First-principles data

crystal; functional; remark; result
P2_13 PdGa(100) on top of Fm-3m Co(100); r²SCAN+rVV10; -; "work of separation 3.30 J/m^2; shortest interatomic distance across the interface 2.43 Å; work function difference (PdGa minus Co) 0.15 eV"
P6_3/mmc MnSb(10-10) on top of Fm-3m Co2MnGe(110); r²SCAN+rVV10; -; "work of separation 2.31 J/m^2; shortest interatomic distance across the interface 2.50 Å; work function difference (MnSb minus Co2MnGe) 0.00 eV"
P31c Si3N4(10-10) on P-3m1 SrMg2Bi2(10-11); r²SCAN+rVV10; -; "work of separation 1.81 J/m^2; shortest interatomic distance across the interface 2.05 Å; interface dipole Δ 0.43 eV"
La(001)/B-terminated Ta2B(001) (CuAl2 type) interface; r²SCAN+rVV10; -; "work of separation 2.70 J/m^2; work of adhesion (lesser of the work of separation and twice the metal surface energy) 1.68 J/m^2; Young's contact angle 0 deg; metal–substrate distance 2.06 Å"
Pna2_1 LiB3O5(100) on top of Fd-3m ZnAl2S4(110); r²SCAN+rVV10; -; "work of separation 0.99 J/m^2; shortest interatomic distance across the interface 1.85 Å; interface dipole Δ -3.60 eV"
Fm-3m PaAs(100) on top of F-43m LiAlSi(110); r²SCAN+rVV10; this method failed a lab check: work of separation; work of separation 1.62 J/m^2
Pm-3m TiIr3(100) on top of I-42m Cu2CdSiTe4(001); r²SCAN+rVV10; this method failed a lab check: work of separation; work of separation 2.71 J/m^2
P-3m1 HfS2(0001) on top of I4_1/amd TiO2(101); r²SCAN+rVV10; -; "work of separation 0.27 J/m^2; shortest interatomic distance across the interface 2.79 Å; interface dipole Δ -0.05 eV"
P4/nmm BaZrN2(001) on top of Pbca ZnSb(010); r²SCAN+rVV10; -; "work of separation 0.42 J/m^2; shortest interatomic distance across the interface 3.47 Å; interface dipole Δ -1.98 eV"
Pm-3m AuZn(100) on Imma SiB3(100); r²SCAN+rVV10; this method failed a lab check: work of separation; work of separation 2.82 J/m^2
R-3m RbErO2(0001) on top of I4/mmm Ca4As2O(001); r²SCAN+rVV10; -; "work of separation 0.16 J/m^2; shortest interatomic distance across the interface 3.71 Å; interface dipole Δ -0.50 eV"
Pnnm RuAs2(010) on top of P6_3/mmc AgCoO2(10-14); r²SCAN+rVV10; -; "work of separation 1.98 J/m^2; shortest interatomic distance across the interface 2.06 Å; interface dipole Δ -0.77 eV"
Pm-3m Cu3Au(111) on Pm-3m ScRh3(111); r²SCAN+rVV10; -; "work of separation 3.66 J/m^2; shortest interatomic distance across the interface 2.58 Å; work function difference (Cu3Au minus ScRh3) 0.46 eV"
Pna21 CdP2(100) on Pca21 Bi2MoO6(100); r²SCAN+rVV10; -; "work of separation 0.65 J/m^2; shortest interatomic distance across the interface 2.22 Å; interface dipole Δ -0.21 eV"
P4/nmm TmOI(001) on top of Pmc2_1 ScAlN2(010) [wurtzite (10-10)]; r²SCAN+rVV10; -; "work of separation 0.40 J/m^2; shortest interatomic distance across the interface 3.14 Å; interface dipole Δ -0.42 eV"
I4/mmm Bi2O2Se(101) on Fm-3m Na2Se(110); r²SCAN+rVV10; -; "work of separation 0.53 J/m^2; shortest interatomic distance across the interface 2.22 Å; interface dipole Δ -0.74 eV"
Pnma SrCO3(100) on top of P6_3/mmc BN(0001); r²SCAN+rVV10; -; "work of separation 0.32 J/m^2; shortest interatomic distance across the interface 2.76 Å; interface dipole Δ 0.03 eV"
P4_2/mnm V8N(100) on top of P4/nmm NdOCl(001); r²SCAN+rVV10; this method failed a lab check: work of separation; work of separation 1.10 J/m^2
P6_3/mmc Zr2N2S(0001) on top of Pnma BaCO3(001); r²SCAN+rVV10; -; "work of separation 0.45 J/m^2; shortest interatomic distance across the interface 2.05 Å; interface dipole Δ 2.12 eV"
Cmcm ZrSi(010) on top of I-4 Cu2ZnSnSe4(100); r²SCAN+rVV10; this method failed a lab check: work of separation; work of separation 1.37 J/m^2
P-3m1 CaCd2P2(0001) on P-3m1 SnSe2(0001); r²SCAN+rVV10; -; "work of separation 0.44 J/m^2; shortest interatomic distance across the interface 2.94 Å; interface dipole Δ -0.86 eV"
F-43m InSb(110) on top of P-4m2 AlGaAs2(112) [zincblende (110)]; r²SCAN+rVV10; -; "work of separation 0.64 J/m^2; shortest interatomic distance across the interface 2.64 Å; interface dipole Δ -0.29 eV"
Rh(001)/MgSiN2(100) (β-NaFeO2 type) interface; r²SCAN+rVV10; this method failed its lab check; "work of separation 2.86 J/m^2; work of adhesion (lesser of the work of separation and twice the metal surface energy) 2.86 J/m^2; Young's contact angle 94 deg"
Au(111)/B2O3(01−11) (trigonal boria type) interface; r²SCAN+rVV10; this method failed a lab check: a work of adhesion's change between two substrates; "work of separation 0.34 J/m^2; work of adhesion (lesser of the work of separation and twice the metal surface energy) 0.34 J/m^2; Young's contact angle 136 deg"
P63/mmc K3Sb(0001) on P-421m AgYTe2(001); r²SCAN+rVV10; -; "work of separation 0.42 J/m^2; shortest interatomic distance across the interface 3.01 Å; interface dipole Δ -1.85 eV"
R-3m RbErO2(0001) on top of Pnma GeSe(100); r²SCAN+rVV10; -; "work of separation 0.27 J/m^2; shortest interatomic distance across the interface 3.63 Å; interface dipole Δ -2.45 eV"
F-43m DyNiSb(110) on top of I-42d ZnGeAs2(110); r²SCAN+rVV10; -; "work of separation 1.47 J/m^2; shortest interatomic distance across the interface 2.39 Å; interface dipole Δ -1.12 eV"
Pb(001) on HfO2(101) (tetragonal zirconia structure); r²SCAN+rVV10; this method failed a lab check: a work of adhesion's change between two substrates; "work of separation 0.42 J/m^2; work of adhesion (lesser of the work of separation and twice the metal surface energy) 0.42 J/m^2; Young's contact angle 96 deg"
Ru(0001)/NiSi2(110) (fluorite type) interface; r²SCAN+rVV10; this method failed its lab check; "work of separation 4.51 J/m^2; work of adhesion (lesser of the work of separation and twice the metal surface energy) 4.51 J/m^2; Young's contact angle 67 deg"
Fm-3m Cu(100) on top of Pm-3n Nb3Ge(100); r²SCAN+rVV10; -; "work of separation 3.59 J/m^2; shortest interatomic distance across the interface 2.51 Å; work function difference (Cu minus Nb3Ge) 0.56 eV"
P6/mmm MgB2(10-10) on top of P-4m2 InGaAs2(112) [zincblende (110)]; r²SCAN+rVV10; this method failed a lab check: work of separation; work of separation 1.70 J/m^2
P6/mmm NbAu2(11-20) on top of P4/nmm Bi2OS2(001); r²SCAN+rVV10; this method failed a lab check: work of separation; work of separation 1.91 J/m^2